DFT results

| crystal | space group | case | functional | result |
|---|---|---|---|---|
| GaAl3Sb4 | P-43m, no. 215 | Ga 2p3/2 level | DFT-HSE06 | binding energy EB (E_VBM = 0) 1113.74 eV |
| MgAgAs-type hafnium nickel tin | - | - | DFT-r2SCAN | highest linear electro-optical (Pockels) coefficient 1.22 pm/V; maximum n³r 96.9 pm/V; largest electro-optic n³r normalised to the permittivity along the field 4.12 pm/V; RI 4.294 |